LiK2RbGe3Si (001) (space group Pnma) | r²SCAN | surface energy per unit area: 0.26 J m⁻²
MgLiH3 (11-26) (space group R3c) | r²SCAN | surface energy per unit area: 0.65 J m⁻²
Pd12La2Si7 (3-2-11) (space group P-3) | r²SCAN | surface energy per unit area: 1.25 J m⁻²
arsenic(V) chloride (AsCl5) (space group P4/nmm), (111) surface plane | r2SCAN+rVV10 (remark: perhaps lowered by a distortion) | surface energy per unit area: 0.12 J m⁻²
MoMnN (111) (space group Pmn21) | r²SCAN | surface energy per unit area: 1.89 J m⁻²
Fe5Si3 (space group Pbam), (201) surface | r²SCAN | surface energy per unit area: 1.71 J m⁻²
carbon monoxide (CO) (space group Pnma), (001) surface plane | r2SCAN+rVV10 | surface energy per unit area: 0.06 J m⁻²
Mn8Ba8O21 (100) (space group C2) | r²SCAN (remark: may be polar) | surface energy per unit area: 0.98 J m⁻²
BaB3C2N (001) (space group C2) | r²SCAN | surface energy per unit area: 0.87 J m⁻²
Bi15Mn7Ca38N15 (001) (space group P4/mmm) | r2SCAN+rVV10 (remark: may be polar) | surface energy per unit area: 1.06 J m⁻²
thorium(IV) selenide (ThSe2) (space group Pnma), (010) surface plane | r2SCAN+rVV10 | surface energy per unit area: 0.75 J m⁻²
Bi3RhZrIr3O14 (space group R-3m), (20-25) surface | GGA-PBEsol | surface energy per unit area: 1.28 J m⁻²